Simulation summary

At the r²SCAN+SOC level, Au3PdSc2 in P4mm, no. 99 shows a volume of 17.8 Å³ per atom.

According to BEEF-vdW, AlHgSI in P3m1, no. 156 has an E_form of -0.69 eV atom⁻¹.

At the HSEsol level, TiTa3Si2 in Fmm2 (+1% biaxial strain in the (001) plane) shows a volume of 15.7 Å³ per atom.

At the MACE-MPA-0+D3(BJ) (machine-learned potential) level, HfScYMgO6 in R3, no. 146 (-2.4% biaxial strain in the (0001) plane) shows a volume of 11.9 Å³ per atom.

At the HSE06 level, BaAu2Ga in R-3m (on the lattice of BaCu2Ga) shows an electronic DOS in a window of about ±0.2 eV centered on the Fermi energy of 0.364 states/eV per atom and an average Fermi velocity of 8.428 10⁵ m/s.

At the r2SCAN level, AlAuHf in P-6m2, no. 187 shows a volume of 17.9 Å³ per atom.

According to LDA, AlSeF in C2/m, no. 12 (remark: doubtful: it includes the strain energy of another functional's geometry) has an E_form of -1.97 eV atom⁻¹.

At the WC level, Ga2S2Te in I4_1md, no. 109 shows a volume of 25.4 Å³ per atom.